DFT results

When an interstitial H atom in CdIn₄As₄Se (space group R3m) is calculated with hybrid DFT (HSE06), the E(0/+1) - E_VBM is 0.43 eV and the E_CBM - E(0/+1) is 0.00 eV.
We ran DFT (r2SCAN) on the SrCa₃Sn₂(011) surface (space group Pmc2₁) (Ca-terminated, with Sn and Ca beneath, from the bulk band edges) and found that its ionization potential (IP) is 2.94 eV.
When the beta-SiB₃(010) surface (terminated by a half layer of Si, with Si beneath, from the bulk band edges) is calculated with DFT (r2SCAN), the ionization potential (IP) is 5.64 eV.
When the N vacancy in CaMg₂N₂ (space group P-3m1) is calculated with r2SCAN with HSE06 band edges, the number of unpaired electrons in the +3 charge state is 0.00, the number of unpaired electrons in the +2 charge state is 1, the number of unpaired electrons in the +1 charge state is 0.00 and the number of unpaired electrons in the 0 charge state is 1.
We ran DFT (r2SCAN) on the spinel ZnCr₂S₄(110) surface (space group Fd-3m) (terminated by a half layer of S, with a half layer of Cr, a half layer of S and ZnCrS₂ beneath, from the bulk band edges) and found that its conduction band minimum below the vacuum level is 5.35 eV.
When the BaCo₂V₂O₈(101) surface (space group I4₁/acd) (terminated by O (out of CoO₂), with CoO (out of CoO₂) and O beneath, from the bulk band edges) is calculated with r2SCAN+U, the ionization potential (IP) is 6.35 eV.
When the perovskite CaMoO₃(100) surface (terminated by 2 O, with Ca beneath) is calculated with DFT (r2SCAN), the change in distance of the outermost O atoms from the slab midplane on relaxation is -0.16 Å.
We ran DFT (r2SCAN) on the (10-10) surface of LaAuGe (space group P63mc) (ending in Au (out of AuGe) over Ge (out of AuGe) and 2 La) and found that its work function φ is 3.92 eV.